When C10H4Bi2S2 in P21/c, monoclinic (-1% biaxial strain in the (001) plane) is calculated with r2SCAN+D3(BJ), the average volume per atom is 14.0 Å^3/atom. When MgMnSe2 in P4/mmm, tetragonal (at 5 GPa) is calculated with HSE06 (remark: not the ground state), the average volume per atom is 19.3 Å^3/atom. When Cd2MgSe2Te in P3m1, trigonal is calculated with r2SCAN, the absorption edge at α = 10 μm⁻¹ is 2.894 eV, the R(589 nm) is 20.91 %, the index of refraction n for 589 nm light is 2.663, the imaginary part of the refractive index at 589 nm is 0.223, the index of refraction n for 193 nm light is 1.979 and the imaginary part of the refractive index at 193 nm is 1.679. We ran MACE-MPA-0 (machine-learned potential) on As2Nb in Pa-3, cubic and found that its ΔE relative to C2/m is 527.9 meV atom⁻¹. When Zr6GeP2 in P-62m is calculated with HSE06, the average volume per atom is 19.0 Å^3/atom. We ran PET-OMAD-S+D3(BJ) (machine-learned potential) on Mg3S2Se in Cc and found that its ΔHf is -1.39 eV atom⁻¹. We ran PBEsol+DMFT on La3Ni2S6 in I4/mmm, tetragonal and found that its largest screened d-shell local moment in the paramagnetic phase is 0.482 μB, its largest instantaneous d-electron local moment is 1.058 μB and its mass enhancement factor is 2.529. When Ca4GeNi4Si3 in R3, rhombohedral (+1.5% biaxial strain in the (0001) plane) is calculated with r2SCAN, the density of electronic states g(E) within roughly 0.4 eV on either side of the Fermi level is 0.350 states/eV per atom, the energy relative to the unstrained structure is 3.695 meV atom⁻¹ and the average of the two in-plane principal stresses (tension taken as positive) is 1.978 GPa. When Ti2TaMo5 in P42/mmc is calculated with OFR2, the density of electronic states g(E) within roughly 0.4 eV on either side of the Fermi level is 1.082 states/eV per atom. When Pt3V in Pmmn, orthorhombic is calculated with r2SCAN, the density ρ is 18.07 g cm⁻³, the average nearest-neighbor distance ⟨dNN⟩ is 2.698 Å, the unit-cell parameter a is 4.459 Å, the b is 5.476 Å, the unit cell dimension c is 4.787 Å and the shortest Pt–X distance (X any atom) is 2.689 Å. When B2Co3Sm in P6/mmm, hexagonal is calculated with PBEsol+DMFT (remark: 4f levels left out), the calculated bandgap energy is 0.00 eV. When SSe3Sn2 in C2/m, monoclinic (C2/m order with 46% unlike pairs) is calculated with rVV10, the ω_max(Γ) of the simulation cell is 328.5 cm^-1 and the E − E(Cm order, 50% unlike pairs) is 0.352 meV atom⁻¹.